{"formula": "ordered ZnPSe₁.₅S₁.₅(0001) surface", "sg": "R3̄", "case": "against: water", "xc": "band alignment (HSE06, as a correction to r2SCAN+rVV10)", "CBM energy above the H⁺/H₂ level at pH 7 (HSE06) [eV]": 0.19, "E(O₂/H₂O) − EV (HSE06, pH 7) [eV]": 1.08, "lower of the HSE06 driving forces for hydrogen and oxygen evolution at pH 7 [eV]": 0.19}
{"formula": "Hg₂P₂Se₆(001) surface", "sg": "C2/c", "xc": "band alignment (HSE06, as a correction to r2SCAN+rVV10)", "CBM energy above the H⁺/H₂ level at pH 7 (HSE06) [eV]": -0.22, "E(O₂/H₂O) − EV (HSE06, pH 7) [eV]": 0.90, "lower of the HER and OER driving forces at pH 7 for the most stable facet (HSE06) [eV]": -0.22}
{"formula": "bismuth triiodide (BiI₃)", "sg": "P3̄1m", "case": "(0001) facet", "xc": "band alignment (HSE06, as a correction to r2SCAN+rVV10)", "CBM energy above the H⁺/H₂ level at pH 7 (HSE06) [eV]": 0.19, "E(O₂/H₂O) − EV (HSE06, pH 7) [eV]": 1.35, "lower of the HSE06 driving forces for hydrogen and oxygen evolution at pH 7 [eV]": 0.19}
{"formula": "ordered ZnPSe₀.₅S₂.₅(001) surface", "sg": "P2₁/m", "case": "against: water", "xc": "band alignment (HSE06, as a correction to r2SCAN+rVV10)", "CBM energy above the H⁺/H₂ level at pH 7 (HSE06) [eV]": 0.62, "E(O₂/H₂O) − EV (HSE06, pH 7) [eV]": 1.18, "lower of the HER and OER driving forces at pH 7 for the most stable facet (HSE06) [eV]": 0.62}